Computed values

When an Al atom (in C2H6Al; bonded to 2 C, and to 2 O of the surface) of the adsorbed product of the step O-SiMe3* + AlMe3 → O-AlMe2* + SiMe4 (earlier: SiMe3(NMe2) binds at O-H and loses NMe2 as HNMe2) on hydroxylated α-Al$_2$O$_3$(0001) (15.3 bridging OH/nm²) (coverage 0.73 per nm²) is calculated with HSE06 ΔSCF on r2SCAN+rVV10 geometries (remark: not checked against measurements; the product may have lower forms), the core-level shift (CLS) of Al 2p3/2 relative to aluminum coordinated to 3 C in the free AlMe3 molecule is -2.14 eV.